V4InC2Sb (P-6m2) by DFT-LDA → energy of formation -0.40 eV per atom
LiTaOsSi (F-43m) by SCAN → energy of formation -0.56 eV per atom
HfZrMoCu (P4mm) by SevenNet-0 (machine-learned potential) (remark: doubtful: it relaxed to a cell whose proportions differ from the given one's by over 8%) → energy of formation -0.19 eV per atom
Mg2Hf2Pd (I4/mmm) by optB88-vdW → energy of formation -0.16 eV per atom
Li2InGaS4 (#82) by SCAN (remark: doubtful: it includes the strain energy of another functional's geometry) → energy of formation -1.17 eV per atom
Ge2Bi2Se5 (#160) by r2SCAN+rVV10 → energy of formation -0.29 eV per atom
CaSc2Pt3 (P4/mmm) by MACE-MPA-0 (machine-learned potential) → energy of formation -1.15 eV per atom
ZrNiCuAl (#216) by WC → energy of formation -0.52 eV per atom
YRuSi (#129) by GGA-PBEsol → energy of formation -0.86 eV per atom
KRbNaBiF6 (#216) by PBEsol+D3(BJ)-ATM → energy of formation -2.66 eV per atom
CsRbAu2F8 (Imm2) by optB88-vdW (remark: doubtful: it includes the strain energy of another functional's geometry) → energy of formation -1.91 eV per atom
Cd3Hg3Se2S4 (#8) by DFT-LDA (remark: doubtful: it includes the strain energy of another functional's geometry) → energy of formation -0.40 eV per atom
HgZn4SSe4 (I-4m2) by GGA-PBEsol → energy of formation -0.59 eV per atom
Ba2SrZr3O9 (P63/mmc) by HSE → energy of formation -3.33 eV per atom
Ti3Pt2Al (P4/mmm) by r²SCAN → energy of formation -0.79 eV per atom
Zn3Zr2TiN6 (#157) by GGA-PBEsol → energy of formation -0.98 eV per atom
ScSi2TaO8 (#119) by r²SCAN → energy of formation -3.22 eV per atom
V2WSi2 (#127) by HSE (remark: doubtful: it includes the strain energy of another functional's geometry) → energy of formation -0.46 eV per atom
BNbO4 (#216) by r²SCAN → energy of formation -2.69 eV per atom
Nb2AgC (#166) by HSE → energy of formation -0.33 eV per atom
Mg2SiGeO6 (#12) by DFT-LDA (remark: doubtful: it includes the strain energy of another functional's geometry) → energy of formation -2.70 eV per atom
Sr3In2O5Se (#123) by HSE → energy of formation -2.11 eV per atom
Mg2Sc2Pt3 (#166) by GGA-PBEsol → energy of formation -0.97 eV per atom
LuIn3O4F4 (P1) by GGA-PBEsol → energy of formation -2.46 eV per atom
InGa5As6 (#115) by GGA-PBEsol → energy of formation -0.28 eV per atom
CsIrSe2 (#160) by PET-OMat-S (machine-learned potential) → energy of formation -0.58 eV per atom
Ba3Hf3Sb2P4 (#2) by WC → energy of formation -1.05 eV per atom
RbMg4P2Sb (#123) by PET-OMat-S (machine-learned potential) → energy of formation -0.55 eV per atom
Mg3Pt2CuGa3 (#189) by r²SCAN → energy of formation -0.54 eV per atom
TaW3C2N2 (#156) by HSE (remark: doubtful: it includes the strain energy of another functional's geometry) → energy of formation -0.21 eV per atom
BaMg2P2 (P-3m1) by PET-OMat-S (machine-learned potential) → energy of formation -0.94 eV per atom
RaMgBiH (#156) by PET-MAD-S 1.6 (machine-learned potential) → energy of formation -0.71 eV per atom